Simulation summary

Within PBE+D3(BJ), a sheet of Nb2SeS3Br4 in Cm (3 layers) is found to have an ionization energy of 5.41 eV.
Carbon incorporated on the nitrogen sublattice in a sheet of BN (boron nitride) (1 in 16) was studied in GGA-PBEsol, where its ionization energy equals 5.56 eV.
Within vdW-DF-cx, the rhombohedral scandium aluminum nitride ScAlN2 (11-20) surface in R3m (6.5 Å film) is found to have an ionization energy of 4.14 eV.
Within PBE+D3(BJ), a nanosheet of trigonal WSSe in P-3m1 (2 layers) is found to have an ionization energy of 5.62 eV.
Within GGA-PBE, the (001) surface plane of monoclinic HfZrO4 (HZO) in P21 (15.9 Å film) is found to have an ionization energy of 4.31 eV.
Within DFT-LDA, a nanosheet of Pt4Se3S3Te2 (remark: doubtful) is found to have an ionization energy of 5.07 eV.
Within GGA-PBE, the B1 zinc oxide (110) surface (9.1 Å film) is found to have an ionization energy of 5.14 eV. When ZnO (P63mc) is measured, the ionisation energy is 7.82 eV (photothreshold).
The (11-20) surface of ferroelectric LiTaO3 in R3c (10.4 Å film) was studied in vdW-DF, where its ionization energy equals 6.74 eV.
The (110) surface plane of tetragonal SnS2 (tin disulfide) in I-42d (6.5 Å film) was studied in PBE0@PBE, where its ionization energy equals 7.74 eV. As measured, SnS2 (P-3m1) has an ionisation energy of 6.44 eV (single crystal, 300 K, slight surface contamination, possible band bending, XPS).
Within DFT-LDA, the trigonal indium aluminum nitride InAl2N3 (11-20) surface in P3m1 (9.8 Å film) is found to have an ionization energy of 5.45 eV.
the trigonal aluminum indium gallium antimonide Al2InGa3Sb6 (10-10) surface in P31m (13.1 Å film) was studied in r²SCAN, where its ionization energy equals 4.96 eV.
Within GGA-PBEsol, the rhombohedral InGaPAs (11-20) surface in R3m (8.3 Å film) is found to have an ionization energy of 5.06 eV.
the monoclinic CSi2N4 (010) surface in P21/m (6.9 Å film) was studied in HSE06@PBE, where its ionization energy equals 6.06 eV.
Within GGA-PBEsol, the orthorhombic TiGeO4 (100) surface in Cmmm (9.6 Å film) is found to have an ionization energy of 7.48 eV.
Within RPBE, the (11-20) surface of GaAlNP in P3m1 (10.6 Å film) is found to have an ionization energy of 4.84 eV.
Within LAK, a nanosheet of monoclinic SnSSe in Cm (2 layers) (remark: doubtful) is found to have an ionization energy of 6.39 eV.